Computed values

formula	case	method	remark	result
a-Ga-Zn-O (cation ratio Ga:Zn = 5:1)	Ga atom (bonded to 5 O at 1.90 to 1.96 Å), defect-free, quenched sample 8	r2SCAN	such values missed their lab check; a learned potential made the glass	gallium-71 quadrupolar coupling C_Q 20.5 MHz; asymmetry parameter η of the electric field gradient tensor 0.43
a-In-Ga-O (cation ratio In:Ga = 1:5)	Ga atom (neighbours O at 1.85, 1.89 and 1.93 Å; H at 1.55 Å; nearest metal Ga at 3.06 Å; 1.55 Å from the defect) at interstitial H (charge -1; as H on metal; nearest metals Ga at 1.6 Å, Ga at 2.9 Å, In at 3.4 Å, In at 3.4 Å and Ga at 3.5 Å)	LAK on r2SCAN geometries	such values missed their lab check; a learned potential made the glass; usually not the lowest form at this charge; the sign means little, as η is near 1	gallium-71 quadrupolar coupling C_Q -20.9 MHz; asymmetry parameter η of the electric field gradient tensor 0.97
amorphous-phase Ga2O3	Ga atom (bonded to 5 O at 1.86 to 2.13 Å), defect-free, quenched sample 8	HSE06 on r2SCAN geometries	such values missed their lab check; a learned potential made the glass	gallium-71 quadrupolar coupling C_Q -19.5 MHz